Computed values

According to ωB97M-V//ωB97X-D3(BJ), gaseous W(CO)4(PMe3) (name: tetracarbonyl(trimethylphosphine)tungsten) has a W 5d share of the orbital emptied by vertical ionization of 66 %, a O 2p share of the orbital emptied by vertical ionization of 18 %, a C 2p share of the orbital emptied by vertical ionization of 13 % and a root-mean-square radius of the orbital emptied by vertical ionization of 1.9 Å.